Simulation summary

Q: What does HSE06 give for cubic AlLiC₄N₄ [P4̄3m, cubic]?
A: The lowest optical phonon at the zone centre (negative if imaginary) is 60.07 cm⁻¹.

Q: What does PET-MAD-S 1.6 (machine-learned potential) give for monoclinic Zn₄Ba₃Ge₂ [C2/m, monoclinic]?
A: The lowest optical phonon at the zone centre (negative if imaginary) is 48.10 cm⁻¹.

Task: estimate the PBEsol result for tetragonal AlTl₂Mn₅ [I4/mmm, tetragonal] (remark: not the ground state).
Answer: lowest optical phonon at the zone centre (negative if imaginary) 62.97 cm⁻¹

Q: What does PET-OMat-S (machine-learned potential) give for cubic GaNiIrCd [F4̄3m, cubic]?
A: The lowest optical phonon at the zone centre (negative if imaginary) is 112.6 cm⁻¹.

Task: estimate the SevenNet-l3i5 (machine-learned potential) result for tetragonal AlW₄Mo₅ [P4/mmm, tetragonal].
Answer: lowest optical phonon at the zone centre (negative if imaginary) 43.61 cm⁻¹

Task: estimate the MACE-MPA-0 (machine-learned potential) result for tetragonal GaMnTa [I4mm, tetragonal] (remark: doubtful: it relaxed to a cell whose proportions differ from the given one's by over 8%).
Answer: lowest optical phonon at the zone centre (negative if imaginary) 86.34 cm⁻¹

Task: estimate the PET-OMAD-S (machine-learned potential) result for orthorhombic SnAgZr [Pnma, orthorhombic].
Answer: lowest optical phonon at the zone centre (negative if imaginary) 53.41 cm⁻¹

Task: estimate the PBEsol result for tetragonal Co₄LaCaAs₄ [P4/mmm, tetragonal].
Answer: lowest optical phonon at the zone centre (negative if imaginary) 72.29 cm⁻¹

Task: estimate the PET-OMat-S+D3(BJ) (machine-learned potential) result for monoclinic C₂H₇ClN₄O₅ [P2₁/c, monoclinic].
Answer: lowest optical phonon at the zone centre (negative if imaginary) 52.77 cm⁻¹

Task: estimate the PBEsol result for orthorhombic AuSbTe₂ [Cmmm, orthorhombic].
Answer: lowest optical phonon at the zone centre (negative if imaginary) 58.65 cm⁻¹

Q: What does PBEsol give for tetragonal CuRu₄Nb₃ [I4/mmm, tetragonal]?
A: The lowest optical phonon at the zone centre (negative if imaginary) is 81.04 cm⁻¹.

Q: What does PET-OMat-S (machine-learned potential) give for orthorhombic Cu₅Rh₂Ni [Pmmm, orthorhombic]?
A: The lowest optical phonon at the zone centre (negative if imaginary) is 90.35 cm⁻¹.

Q: What does LDA give for hexagonal PtMnGe [P6₃/mmc, hexagonal]?
A: The lowest optical phonon at the zone centre (negative if imaginary) is 70.69 cm⁻¹.

Q: What does PET-OMat-S (machine-learned potential) give for tetragonal Zn₂N [P4₂/mnm, tetragonal]?
A: The lowest optical phonon at the zone centre (negative if imaginary) is 43.55 cm⁻¹.

Q: What does PET-OMat-S (machine-learned potential) give for tetragonal BiCo₃ [I4/mmm, tetragonal]?
A: The lowest optical phonon at the zone centre (negative if imaginary) is 124.0 cm⁻¹.

Q: What does r2SCAN give for tetragonal USAs [P4/nmm, tetragonal] (remark: doubtful)?
A: The lowest optical phonon at the zone centre (negative if imaginary) is 57.93 cm⁻¹.

Q: What does MACE-MPA-0 (machine-learned potential) give for trigonal Ta₃NaK₂O₉ [P3̄m1, trigonal]?
A: The lowest optical phonon at the zone centre (negative if imaginary) is -31.88 cm⁻¹.

Task: estimate the PBEsol result for MgMnSe2 [P-4m2].
Answer: lowest optical phonon at the zone centre (negative if imaginary) 64.14 cm⁻¹

Task: estimate the PBEsol result for hexagonal PbSiTeO₆ [P6̄c2, hexagonal].
Answer: lowest optical phonon at the zone centre (negative if imaginary) 64.67 cm⁻¹, mean electronic relative permittivity 4.293, long-wavelength refractive index (mean over directions) 2.072 and birefringence (extraordinary less ordinary index) -0.011

Q: What does SevenNet-l3i5 (machine-learned potential) give for RuRhCo4 [C2/m]?
A: The lowest optical phonon at the zone centre (negative if imaginary) is -109.1 cm⁻¹.

Q: What does PET-OMAD-S (machine-learned potential) give for orthorhombic CuLuBaTe₃ [Cmcm, orthorhombic]?
A: The lowest optical phonon at the zone centre (negative if imaginary) is 21.52 cm⁻¹.

Task: estimate the MACE-MPA-0 (machine-learned potential) result for rhombohedral TlLaS₂ [R3̄m, rhombohedral].
Answer: lowest optical phonon at the zone centre (negative if imaginary) 38.19 cm⁻¹

Task: estimate the SevenNet-l3i5 (machine-learned potential) result for tetragonal Co₃IrSc₄ [P4/mmm, tetragonal].
Answer: lowest optical phonon at the zone centre (negative if imaginary) 43.74 cm⁻¹

Q: What does SevenNet-0 (machine-learned potential) give for monoclinic BaSiSb₂O₈ [C2/m, monoclinic]?
A: The lowest optical phonon at the zone centre (negative if imaginary) is 34.66 cm⁻¹.

Task: estimate the rVV10 result for Mn8Te3Se5 [Cm] (remark: not the ground state).
Answer: lowest optical phonon at the zone centre (negative if imaginary) 41.26 cm⁻¹

Q: What does SevenNet-l3i5 (machine-learned potential) give for rhombohedral Co₇Mn₆ [R3̄m, rhombohedral]?
A: The lowest optical phonon at the zone centre (negative if imaginary) is 40.76 cm⁻¹.

Q: What does MACE-MPA-0 (machine-learned potential) give for rhombohedral ZnLuPO [R3̄m, rhombohedral]?
A: The lowest optical phonon at the zone centre (negative if imaginary) is 73.81 cm⁻¹.

Q: What does MACE-MPA-0 (machine-learned potential) give for orthorhombic IrNi₅Ge₃ [Amm2, orthorhombic]?
A: The lowest optical phonon at the zone centre (negative if imaginary) is 88.15 cm⁻¹.

Task: estimate the PBEsol result for rhombohedral ZnMgSSe [R3m, rhombohedral] (+1% biaxial strain in the (10-10) plane).
Answer: lowest optical phonon at the zone centre (negative if imaginary) 67.61 cm⁻¹

Task: estimate the SevenNet-0 (machine-learned potential) result for rhombohedral HfMg₂PO₆ [R3, rhombohedral].
Answer: lowest optical phonon at the zone centre (negative if imaginary) 123.5 cm⁻¹

Task: estimate the MACE-MPA-0 (machine-learned potential) result for tetragonal PbBa₄O₅ [I4/m, tetragonal].
Answer: lowest optical phonon at the zone centre (negative if imaginary) -223.1 cm⁻¹

Task: estimate the SevenNet-l3i5 (machine-learned potential) result for Sr2Au3AlSi4 [P-4m2].
Answer: lowest optical phonon at the zone centre (negative if imaginary) 36.11 cm⁻¹